Computed values

## wurtzite BP, Si substituting for P (Si_P), substituted fraction x = 1/18
DFT (PBE) results
a-axis lattice constant: 3.201 Å
lattice parameter c: 5.321 Å
avg. dopant–NN distance (4 neighbors): 2.023 Å
per-atom volume change ΔV/V0: 0.324 %

## AgAuTe4 (No. 13), Pb substituting for Ag (Pb_Ag), substituted fraction x = 1/4
DFT-LDA results
remark: doubtful: it includes the strain energy of another functional's geometry
substitution energy: -0.08 eV

## PdPtSi(010) slab (No. 12), 5.9-Å-thick slab
MACE-MPA-0 (machine-learned potential) results
remark: doubtful
surface energy per unit area: 1.32 J/m^2

## Sc2PdCdZn2 (Amm2)
PBE+rVV10L results
remark: doubtful: it includes the strain energy of another functional's geometry
ΔEf: -0.42 eV/atom

## AgPtRu2 (No. 156), Au substituting for Ru (Au_Ru) (site 5 of 6), 5.56% Au substitution
r2SCAN meta-GGA results
a-axis lattice constant: 2.747 Å
lattice parameter c: 27.47 Å
avg. dopant–NN distance (12 neighbors): 2.753 Å
per-atom volume change ΔV/V0: 0.660 %

## AlSc2N3(001) slab (No. 63), 6.5-Å-thick slab
DFT-LDA results
electron affinity: 3.25 eV

## Zn4CdMgO6 (No. 1), N substituting for O (N_O) (site 2 of 6), substituted fraction x = 1/12
HSE06 hybrid DFT results
computed largest gap near EF: 1.556 eV
computed electronic gap between occupied and empty levels: 0.000 eV
net spin magnetisation per cell: 1 μB
largest atomic spin magnetic moment: 0.408 μB

## GaBiO3(11-20) slab (No. 161), 11.0-Å-thick slab
r2SCAN+rVV10 results
remark: doubtful: it includes the strain energy of another functional's geometry
surface energy per unit area: 1.40 J/m^2

## GaIn2Sb2As(010) slab (No. 8), 4.5-Å-thick slab
PBE+D3(BJ) results
computed smallest valence-to-conduction band gap at the same k-point: 1.578 eV

## orthorhombic perovskite AlScO3(001) slab, 7.4-Å-thick slab
DFT (PBEsol) results
mean distance to the closest neighbouring atom: 1.911 Å
extent of the slab's atomic coordinates along the surface normal: 6.594 Å
shortest interatomic distance: 1.837 Å

## ZnSn2MgO4 (No. 123)
RPBE results
computed band-gap energy: 0.00 eV

## ilmenite SnCdO3(11-20) slab (No. 148), 11.0-Å-thick slab
r2SCAN+D3(BJ) results
remark: doubtful: it includes the strain energy of another functional's geometry
surface energy per unit area: 1.54 J/m^2

## HgSb4(001) slab (No. 14), 19.1-Å-thick slab
DFT (PBE) results
work function φ: 4.43 eV

## TaCrC2 (No. 174)
DFT-LDA results
ΔEf: 0.12 eV/atom

## LuCsS2 (No. 194)
DFT (PBEsol) results
computed smallest valence-to-conduction band gap at the same k-point: 2.742 eV

## NbP (I41md), neutral Nb interstitial, 36-atom cell, P-rich
DFT (PBE) results
remark: doubtful
E_form: 6.97 eV

## PbFCl-type LaOCl, I substituting for Cl (I_Cl), substituted fraction x = 1/16
r2SCAN meta-GGA results
a-axis lattice constant: 4.127 Å
lattice parameter c: 7.048 Å
avg. dopant–NN distance (18 neighbors): 3.594 Å
per-atom volume change ΔV/V0: 1.849 %

## Al2Sc3YN6 (No. 156)
PET-OMat-S (machine-learned potential) results
isotropic shear modulus μ (Hill approximation): 122.5 GPa
Hill Young's modulus EH: 304.9 GPa
elastic stiffness c11: 378.9 GPa
elastic stiffness c12: 126.4 GPa
elastic stiffness c13: 86.27 GPa
elastic stiffness c33: 431.1 GPa

## Pb7S2Te5 (No. 12), neutral interstitial Pb (Pb_i), 42-atom simulation cell, with respect to the elemental phases
DFT (PBEsol) results
E_form: 2.38 eV

## cotunnite-type CaH2(010) slab, 3.5-Å-thick slab
HSE06@PBE results
E_vac − E_VBM: 6.18 eV

## TiSnS4 (Imma), (110) surface, 5.0 Å film
PET-OMat-S+D3(BJ) (machine-learned potential) results
surface energy per unit area: 0.50 J/m^2

## W3NbS5Te3 (No. 8)
PBE+D3(BJ) results
enthalpy of mixing ΔH_mix from the Cm end members W4S5Te3 and Nb4S5Te3: 4.579 meV per atom

## Mo2Ag2Cu (I4mm), neutral Cu vacancy, 25-atom cell, from the pure elements
MACE-MPA-0 (machine-learned potential) results
E_form: 1.27 eV

## dhcp Al(0001) slab, 11.8-Å-thick slab
r2SCAN meta-GGA results
remark: doubtful
near-Fermi-level density of states (DOS, window half-width ≈ 0.2 eV): 0.451 states/eV per atom